* isolated Mo adatom on Cu(110) under 3% biaxial compressive strain: transition-state theory on r2SCAN+rVV10 (remark: not checked against measurements; the adatom is metastable, as it's lower once it enters or rearranges the surface; the adatom is partly embedded, or the surface buckles under it; the prefactor is assumed, and may be tenfold off) site-to-site jump frequency per path along the easiest direction at 25 °C 1.9e+10 s⁻¹, site-to-site jump frequency per path along the easiest direction at 100 °C 6.3e+10 s⁻¹, site-to-site jump frequency per path along the easiest direction at 250 °C 2.5e+11 s⁻¹
* single Ru adatom on 2 ML pseudomorphic Pd/Ru(0001): transition-state theory on RPBE with r2SCAN+rVV10's prefactor (remark: not checked against measurements; the added element's arrangement is assumed; only a scale, as the barrier is under 3 kT) site-to-site jump frequency per path along the easiest direction at 25 °C 1.2e+11 s⁻¹, site-to-site jump frequency per path along the easiest direction at 100 °C 2.2e+11 s⁻¹, site-to-site jump frequency per path along the easiest direction at 250 °C 4.3e+11 s⁻¹, site-to-site jump frequency per path along the easiest direction at 400 °C 6.2e+11 s⁻¹